Within DFT-PBEsol, oxygen at the Σ5 (210)[001] symmetric tilt grain boundary in fcc silver (0.75 nm² per solute atom) (remark: the same calculation in r2SCAN missed its lab check) is found to have a segregation energy at the most stable site, relative to an interstitial site in bulk Ag (negative = favorable segregation) of -0.76 eV.